Calculations on an Al interstitial in alpha-aluminum(III) oxide (net spin 0 μB at charge +1 and 1 μB at charge 0, in a metastable form at charge +1) with HISS (remark: this method missed its lab check) yield a transition level ε(+/0) measured from the VBM of 7.77 eV and a transition level ε(+/0) measured down from the CBM of 1.67 eV.

Calculations on interstitial Au in WO3 [P21/c] with HSE06 (remark: a lower state may be missing; spin-orbit coupling matters here, and is left out; less sure for a partly filled d or f shell; a charge may not be stable; the host's gap is unsure; this method missed its lab check) yield a transition level ε(4+/3+) measured from the VBM of 0.18 eV and a transition level ε(4+/3+) measured down from the CBM of 2.99 eV.

Calculations on Bi substituting for Al in AlSb (aluminium antimonide) with r2SCAN+rVV10 with HSE06 band edges (remark: spin-orbit coupling matters here, and is left out; a charge may not be stable) yield a transition level ε(2+/+) measured from the VBM of 0.21 eV and a transition level ε(2+/+) measured down from the CBM of 1.54 eV.

Calculations on a Pt interstitial defect in ceria (ceric oxide) [Fm-3m] with DD-RSH-CAM (remark: a lower state may be missing; spin-orbit coupling matters here, and is left out; less sure for a partly filled d or f shell; r2SCAN misplaces the host's 4f levels; this method missed its lab check) yield a transition level ε(5+/4+) measured from the VBM of 0.62 eV, a transition level ε(5+/4+) measured down from the CBM of 4.51 eV, a transition level ε(4+/2+) measured from the VBM of 2.11 eV and a transition level ε(4+/2+) measured down from the CBM of 3.03 eV.

Calculations on the complex formed by Sc substituting for Ga and P substituting for N in GaN (gallium mononitride) (net spin 1 μB at charge +1 and 0 μB at charge 0) with r2SCAN (remark: the pair isn't bound at some charges; one charge would lose its carrier to a band; this method missed its lab check) yield a transition level ε(+/0) measured from the VBM of -0.05 eV and a transition level ε(+/0) measured down from the CBM of 2.41 eV.

With r2SCAN, we obtain for Mn substituting for Si in Si2N2O (disilicon dinitride oxide) [Cmc2_1] (net spin 2 μB at charge +1 and 3 μB at charge 0) (remark: this method missed its lab check) a transition level ε(+/0) measured from the VBM of 0.89 eV and a transition level ε(+/0) measured down from the CBM of 4.74 eV.

Calculations on an Ag interstitial defect in rhombohedral aluminium trifluoride with G0W0 from r2SCAN + r2SCAN relaxation energies (remark: a lower state may be missing; less sure for a partly filled d or f shell; an unsure finite-size correction; the carriers may be the host's own; a charge may not be stable; the host's gap may be too narrow; not converged with the cell's size; not checked against measurements) yield a transition level ε(2+/+) measured from the VBM of 2.62 eV.

Calculations on the complex formed by a vacant Si site and Cl substituting for C in 4H-carborundum [P6_3mc] (in its lowest form at each charge) with DD-r2SCAN (remark: the spin is unsure; its two charges lie on unlike sites or axes; not checked against measurements) yield a transition level ε(+/0) measured from the VBM of 1.69 eV, a rate of change with pressure of ET − EV for the (+1/0) level of 1 meV/GPa and a pressure derivative of the (+1/0) level depth below the conduction-band minimum of 2 meV/GPa.

With HISS, we obtain for the complex formed by W substituting for In and Sn substituting for In in InGaZnO4 (indium gallium zinc oxide) [P2/m] (with its cations ordered, on the In site with 6 O neighbours at a mean 2.19 Å and the In site with 6 O neighbours at a mean 2.19 Å, net spin 1 μB at charge +3 and 2 μB at charge +2, in a metastable form at charge +3) (remark: the pair isn't bound at some charges; this method missed its lab check) a transition level ε(3+/2+) measured from the VBM of 2.64 eV and a transition level ε(3+/2+) measured down from the CBM of 1.40 eV.

With r2SCAN+rVV10 on r2SCAN geometries, we obtain for Mg_i in a-C:H with 36 at.% H (mean over cells' lowest sites) (remark: not checked against measurements; the glass is a bond-switching model; charge or spin leaves the guest in some cells; inside a band) a transition level ε(2+/+) measured from the VBM of -0.44 eV.

Calculations on Rh substituting for Dy in Dy2O3 (dysprosium sesquioxide) [Ia-3] (on the 8a site with 6 O neighbours at a mean 2.28 Å) with G0W0 from r2SCAN + r2SCAN relaxation energies (remark: less sure for a partly filled d or f shell; a charge may not be stable; an unsure finite-size correction; the host's gap may be too narrow; not converged with the cell's size; not checked against measurements) yield a transition level ε(3-/4-) measured from the VBM of 5.53 eV.

With r2SCAN, we obtain for the complex formed by a Cr interstitial defect and In on a lattice site in Si (elemental silicon) (net spin 4 μB at charge +1 and 5 μB at charge 0) (remark: this method missed its lab check) a transition level ε(+/0) measured from the VBM of 0.19 eV and a transition level ε(+/0) measured down from the CBM of 0.58 eV.

Calculations on a Li interstitial defect in ordered AlSb0.125As0.875 [F-43m] (an ordered alloy) with r2SCAN with HSE06 band edges + a hydrogenic model with r2SCAN's band mass (remark: a lower state may be missing) yield a transition level ε(+/0) measured from the VBM of 1.62 eV and a transition level ε(+/0) measured down from the CBM of 0.03 eV.

Calculations on the complex formed by a Li interstitial defect and Mg substituting for Si in alpha-quartz silicon(IV) oxide [P3_221] (net spin 1 μB at charge 0 and 0 μB at charge -1) with HISS (remark: this method missed its lab check) yield a transition level ε(0/-) measured from the VBM of 2.70 eV and a transition level ε(0/-) measured down from the CBM of 6.28 eV.

With HSE06, we obtain for As on Ga's site in GaAlSb2 [P-4m2] (an ordered alloy) (remark: a charge may not be stable; spin-orbit coupling matters here, and is left out) a transition level ε(2+/+) measured from the VBM of 0.14 eV and a transition level ε(2+/+) measured down from the CBM of 0.95 eV.

Calculations on Si on Mg's site in Mg3CdTe4 [P-43m] (an ordered alloy) with DD-RSH-CAM (remark: spin-orbit coupling matters here, and is left out; a charge may not be stable) yield a transition level ε(2+/+) measured from the VBM of 1.61 eV, a transition level ε(2+/+) measured down from the CBM of 1.75 eV, a transition level ε(+/0) measured from the VBM of 1.81 eV, a transition level ε(+/0) measured down from the CBM of 1.55 eV, a transition level ε(0/-) measured from the VBM of 3.14 eV and a transition level ε(0/-) measured down from the CBM of 0.21 eV.

Calculations on Hf-substitutional Fe in freestanding ML 1T-HfSe2 with r2SCAN+rVV10 + spin-orbit coupling (remark: such values missed their lab check) yield a transition level ε(-/2-) measured from the VBM of 0.94 eV, a transition level ε(-/2-) measured down from the CBM of -0.16 eV and an ε(-1/-2) − E_vac of -4.77 eV.

Calculations on Ir substituting for Zr in baddeleyite (zirconium(IV) oxide) (net spin 4 μB at charge +3 and 3 μB at charge +2) with r2SCAN (remark: the spin is unsure; one charge would lose its carrier to a band; the host itself traps this carrier about as well; this method missed its lab check) yield a transition level ε(3+/2+) measured from the VBM of -0.31 eV and a transition level ε(3+/2+) measured down from the CBM of 4.46 eV.

With HSE06, we obtain for interstitial B in rock-salt PbSe [Fm-3m] (remark: a lower state may be missing; spin-orbit coupling matters here, and is left out; this method missed its lab check) a transition level ε(3+/+) measured from the VBM of 0.66 eV and a transition level ε(3+/+) measured down from the CBM of 0.06 eV.

Calculations on a H interstitial defect in rutile (titanium(IV) oxide) (net spin 0 μB at charge +1 and 1 μB at charge 0) with HISS (remark: depends on the cell's size; this method missed its lab check) yield a transition level ε(+/0) measured from the VBM of 3.41 eV and a transition level ε(+/0) measured down from the CBM of 0.75 eV.

With r2SCAN, we obtain for the complex formed by a vacant O site and Ta substituting for Hf in ordered Hf0.5Zr0.5O2 [Pc] (an ordered alloy, in its lowest form at each charge) (remark: its two charges lie on unlike sites or axes; not checked against measurements) a transition level ε(3+/+) measured from the VBM of 2.76 eV, a rate of change with pressure of ET − EV for the (+3/+1) level of -16 meV/GPa and a pressure derivative of the (+3/+1) level depth below the conduction-band minimum of 29 meV/GPa.

Calculations on Si substituting for Cd in CdTe (cadmium(II) telluride) with HSE06 (remark: spin-orbit coupling matters here, and is left out; a charge may not be stable) yield a transition level ε(2+/+) measured from the VBM of 1.00 eV, a transition level ε(2+/+) measured down from the CBM of 0.57 eV, a transition level ε(+/0) measured from the VBM of 1.14 eV and a transition level ε(+/0) measured down from the CBM of 0.44 eV.

Calculations on Ge on P's site in InAl3P4 [P-43m] (an ordered alloy) with r2SCAN with HSE06 band edges (remark: the host's gap may be too narrow; this method missed its lab check) yield a transition level ε(+/0) measured from the VBM of 0.28 eV, a transition level ε(+/0) measured down from the CBM of 2.12 eV, a transition level ε(0/-) measured from the VBM of 0.85 eV and a transition level ε(0/-) measured down from the CBM of 1.55 eV.

With r2SCAN+rVV10 with HSE06 band edges, we obtain for Br substituting for S in ordered GeSe0.25S0.75 [P-1] (an ordered alloy, on the 2i site with 3 Ge neighbours at a mean 2.44 Å) (remark: this method missed its lab check) a transition level ε(+/-) measured from the VBM of 1.40 eV and a transition level ε(+/-) measured down from the CBM of 0.22 eV.